First-principles data

## WCoPt₂(100) surface (I4/mmm, no. 139), thickness t = 7.5 Å
DFT-r2SCAN results
surface formation energy: 2.43 J/m²

## Pb₇Se₅Te₂ (C2/m, no. 12), neutral V_{Se} defect (site 3 of 3), 42-atom cell, chemical potentials of the pure elements
DFT-r2SCAN results
E_f: 2.58 eV

## Mg₃Cu₈Zn (Cm, no. 8), Ag_{Cu} defect (site 3 of 4), 1-in-24 replacement
DFT-r2SCAN results
energy of substitution: 0.40 eV

## CrCoIr₂ (P4/mmm, no. 123)
DFT-PBEsol results
magnetic moment: 0.21 μB per atom

## Fe₇NiB₄ (Amm2, no. 38)
DFT (LDA) results
electronic DOS in a window of about ±0.4 eV centered on the Fermi energy: 0.863 states/eV per atom
spin polarisation near the Fermi level: -13.50 %
max. atomic spin moment ms: 1.927 Bohr magnetons

## ScTiNi4AlGa (Imm2)
DFT-HSE06 results
remark: doubtful: it includes the strain energy of another functional's geometry
ΔEf: -0.57 eV atom⁻¹

## Si₃C₂Ge (P1, no. 1), Al_{Si} defect (site 1 of 6), 1-in-12 replacement
DFT-r2SCAN results
energy of substitution: -0.44 eV

## BaCoAuP (P4/nmm), (100) surface, 3.8 Å film
PBEsol+DMFT results
max. long-lived d moment (PM state): 0.153 Bohr magnetons
highest instantaneous on-site magnetic moment of the d electrons: 1.365 Bohr magnetons
quasiparticle mass renormalization: 1.210

## BaPt₄In (F4̄3m, no. 216), neutral V_{In} defect, simulation box of 24 atoms
DFT-HSE06 results
electronic DOS in a window of about ±0.4 eV centered on the Fermi energy: 0.319 states/eV per atom

## MgMoF₆ (R3̄, no. 148), In_{Mo} defect, 1-in-4 replacement
DFT-PBEsol results
remark: doubtful: the average over energy may be far from the value at the Fermi level itself, and can even change the other way
electronic DOS in a window of about ±0.4 eV centered on the Fermi energy: 0.373 states/eV per atom

## SrAu₂In (P6₃/mmc, no. 194), neutral In_{Au} defect, 32-atom cell, chemical potentials of the pure elements
r2SCAN+SOC results
remark: doubtful: it includes the strain energy of another functional's geometry
E_f: 0.38 eV

## RuCo₂Al₃(110) surface (P4/mmm, no. 123), thickness t = 8.2 Å
HSE12 results
remark: doubtful: the cells may be in different spin or electronic states, so their differences needn't come from the stated change
electronic DOS in a window of about ±0.2 eV centered on the Fermi energy: 0.297 states/eV per atom

## AuAl₇ (Fm3̄m, no. 225), Zn_{Al} defect (next to 12 Al), 1-in-56 replacement
SevenNet-0 (machine-learned potential) results
energy of substitution: 0.05 eV

## Pd₃In (Pmmn, no. 59)
r2SCAN+SOC results
theoretical energy gap: 0.00 eV

## YZr₅Zn₆(001) surface (Immm, no. 71), thickness t = 14.1 Å
HISS results
workfunction: 4.21 eV

## Fe₆PdNi₅(010) surface (Cmmm, no. 65), thickness t = 5.3 Å
DFT-HSE06 results
workfunction: 4.37 eV